GFN1-xTB (tight binding) gives Mo1 Nb1 S4 [R3m] (at p = 4.5 GPa) a volume of 15.7 A^3/atom. PBEsol gives CuAlSSe [P1] (P1 order with 58% unlike pairs) (remark: doubtful: it relaxed to a cell whose proportions differ from the given one's by over 8%) a volume of 19.6 A^3/atom. rVV10 predicts that C4H8N2O2Te [P-1] has a volume of 10.2 A^3/atom. HSE06 predicts that Sb2 Sn1 Te4 [R-3m] (at p = 3 GPa) has a calculated bandgap of 0.20 eV. r2SCAN gives F3 In2 Sb3 Sc2 [C2] (remark: doubtful: two programs disagree under PBEsol) a refractive index at a wavelength of 589 nm of 3.611. PBEsol gives As1 Ba1 K1 [P-62m] (with the lattice vectors of KBaSb) an elastic stiffness coefficient c44 of 6.60 GPa. SOGGA11 gives Ag7 Ni2 [I4/mmm] (starting from the Immm structure) a formation energy of 0.05 eV/atom. r²SCAN+rVV10 predicts that Cl5 Mn1 Na3 [I4/mcm] has a formation energy of -1.87 eV/atom. RPA@r²SCAN predicts that Ag1 Ge1 Rh2 [Fm-3m] has a formation energy of -0.16 eV/atom. PBEsol gives Al10 Cu2 Mo1 W3 [P4/mmm] (-1% biaxial strain parallel to (001)) an E_strain of 3.651 meV/atom and an avg. in-plane stress (+ = tension) of -4.024 GPa. r2SCAN gives In1 Sc1 Se2 [P4/mmm] a formation energy of -1.10 eV/atom. M08-HX predicts that Pb1 Sn3 Te4 [Pm-3m] (at p = 1.5 GPa) has a calculated bandgap of 2.60 eV. PBEsol gives Ni6 Pb1 Ti1 [P4/mmm] (with the lattice vectors of TiNi6Ge) an elastic stiffness coefficient c33 of 389.8 GPa, an elastic stiffness coefficient c44 of 150.1 GPa, a VRH Poisson's ratio of 0.322, a polycrystalline longitudinal elastic wave velocity vl of 6.300 km/s, a polycrystalline transverse sound velocity of 3.227 km/s and a Debye characteristic temperature from elastic data of 482.3 K. PBEsol predicts that Al4GaN5 [I-4m2] has a CBM effective mass of 0.38 m_e. r2SCAN gives C3 Ti2 Zr1 [Immm] a formation energy of -0.98 eV/atom. PET-OMat-S (machine-learned potential) gives Cd1 S2 Se3 Zn4 [R3m] (remark: without LO-TO splitting) a highest Γ-point phonon frequency of 315 cm^-1.